Crystal  Space group  System  Method  Remark  Result
Ti5WZn2  I4/mmm, no. 139  -  SG4  -  density of states within about 0.4 eV of the Fermi level 1.309 states/eV per atom
ZrMoSi4C6  Pmm2, no. 25  -  r2SCAN meta-GGA  -  density of states within about 0.4 eV of the Fermi level 0.181 states/eV per atom
TiCrN  P4/nmm  -  HSE06 hybrid DFT  -  density of states within about 0.4 eV of the Fermi level 0.394 states/eV per atom
SrLa2Bi9  P4/mmm, no. 123  neutral La interstitial, 24-atom cell  DFT-LDA  doubtful  density of states within about 0.4 eV of the Fermi level 0.495 states/eV per atom
Pu2SOF2  P-4m2, no. 115  -  r2SCAN meta-GGA  doubtful  density of states within about 0.4 eV of the Fermi level 0.846 states/eV per atom; spin polarisation near the Fermi level 100 %
Ta4NbW5  P4/mmm, no. 123  Sn substitutional on Nb, 1 in 4  MGGAC  -  density of states within about 0.4 eV of the Fermi level 0.732 states/eV per atom
Ti10Ge7  P-31m, no. 162  vanadium substitutional on Ti (site 2 of 3), 1 in 20  HSE03  -  density of states within about 0.4 eV of the Fermi level 0.534 states/eV per atom
Hf3AlN  Cmcm, no. 63  -  mBEEF  -  density of states within about 0.4 eV of the Fermi level 0.488 states/eV per atom